First-principles data

trigonal CrLiO6Te2 (space group P3, #143) by r²SCANh -> max. atomic moment 2.42 μ_B, spontaneous magnetization 0.00 T, E(lowest non-FM order) − E(FM) -3 meV per magnetic atom
NbVO2Cl4 (space group P1) by r2SCAN meta-GGA -> max. atomic moment 0.39 μ_B, spontaneous magnetization 0.00 T, E(lowest non-FM order) − E(FM) -4 meV per magnetic atom